Simulation summary

| crystal | symmetry | method | elastic constant C44 [GPa] | Poisson's ratio (Hill average) | longitudinal speed of sound in a polycrystal [km/s] | transverse speed of sound in a polycrystal [km/s] | elastic Debye temperature [K] |
|---|---|---|---|---|---|---|---|
| tetragonal Pt<sub>4</sub>Pd<sub>4</sub>Zn | I4/mmm | PET-OMat-S (machine-learned potential) | 60.98 | 0.381 | 4.086 | 1.793 | 242.9 |